First-principles data

InSiO3 [P-31m], -3% uniaxial strain along [1-100], other dimensions held
functional: PBEsol
conduction-band effective mass: 0.33 m_e

trigonal ordered Hf0.6Ti0.4Se1.8Te0.2 [P3m1], uniaxially strained by -4.5% along [11-20], zero transverse strain
functional: rev-vdW-DF2
calculated band gap: 0.00 eV

rhombohedral CaSnC2O6 [R-3]
functional: PBEsol
mh* (harmonic average over directions): 2.359 m_e
GH: 24.61 GPa
E_VRH: 66.64 GPa
elastic modulus C11: 136.9 GPa
elastic modulus C12: 66.20 GPa

rhombohedral Sr3Bi2O8 [R-3m]
functional: r2SCAN
volume: 17.0 Å³/atom